Calculated properties

According to optB88-vdW, a neutral calcium antisite on the iridium site (Ca_Ir) in CaMg₄Ir [Pmma, no. 51] (24-atom supercell, referenced to the pure elements) (remark: doubtful: it includes the strain energy of another functional's geometry) has a formation energy of 3.3 eV. According to DFT (PBEsol), a neutral cesium vacancy (V_Cs) in Cs₂ReFBr₅ [I4mm, no. 107] (36-atom supercell, referenced to the pure elements) (remark: not the ground state) has a formation energy of 3.8 eV. According to r2SCAN+D3(BJ)-ATM, BeZnGe₂As₄ [I4̄, no. 82] has a mean electron effective mass of 0.21 electron masses. According to r2SCAN+rVV10, a nickel substitutional on silicon (Ni_Si) in Fe₂Al₃Si [Fd3̄m, no. 227] (on 1 of 4 sublattice sites) has a density of states within about 0.4 eV of the Fermi level of 0.613 states/eV per atom. According to r2SCAN meta-GGA, a (110)-oriented film of Ta₂W (~9 Å thick ({611} of the parent cubic lattice), outermost W replaced by Nb) has a work function of 3.5 eV. According to HSE06 hybrid DFT, NbIr [P2₁/m, no. 11] has a density of states within about 0.2 eV of the Fermi level of 0.503 states/eV per atom and a mean Fermi velocity of 6.278 10⁵ m/s. At the r2SCAN+SOC level, a tin substitutional on arsenic (Sn_As) (site 1 of 3) in Ba₂AuCu₃As₄ [C222, no. 21] (on 1 of 12 sublattice sites) (remark: doubtful: it includes the strain energy of another functional's geometry) shows a substitution energy of 0.5 eV. At the MS-PBEl level, a titanium substitutional on scandium (Ti_Sc) in Sc₂Zr₃N₄ [P3̄m1, no. 164] (on 1 of 8 sublattice sites) (remark: doubtful: it includes the strain energy of another functional's geometry) shows a substitution energy of 0.8 eV.